First-principles data

| Formula | Symmetry | System | Functional | Remark | Lowest optical phonon frequency at Γ (imaginary shown as negative) [cm-1] |
|---|---|---|---|---|---|
| rock-salt LuBi | Fm-3m | -1% uniaxial strain along [001] | rev-vdW-DF2 | doubtful: the pseudopotential, basis or grid may have caused an error | 115.8 |
| Cr6AlP | Pm-3, cubic | - | PBEsol | - | 192.7 |
| Hf3Co4Al | R-3m, rhombohedral | - | PBEsol | - | 95.33 |
| C2As2O6S2 | C2/c, monoclinic | at 6 GPa | rVV10 | - | 33.32 |